an O vacancy with added Cl near the interface of amorphous HfO2 on amorphous SiO2, 5.5 Å into the amorphous HfO2 from interface 1 by TASK (remark: one site in one model; one charge is only metastable; the glass itself may hold the carrier; the same calculation in HSE06 missed its lab check) → Fermi level above the amorphous HfO2 VBM at which charge states +2 and +1 have equal formation energy -0.09 eV
near-interfacial V_O in an amorphous HfO2/Al2O3 bilayer, both layers amorphous, at a depth of 5.0 Å in amorphous Al2O3 from interface 1, 3-fold coordinated by Al by HSE06 hybrid DFT (remark: one site in one model; includes a wider rearrangement of the stack; a lower state of another sort isn't counted; not converged with the cell's size; an unsure charge correction; a lower structure may be missing; this method missed its lab check) → Fermi level above the amorphous HfO2 VBM at which charge states +2 and 0 have equal formation energy 3.54 eV, Ec − E(+2/0), amorphous HfO2 2.02 eV, Fermi level above the amorphous Al2O3 VBM at which charge states +2 and 0 have equal formation energy 3.50 eV, Ec − E(+2/0), amorphous Al2O3 1.94 eV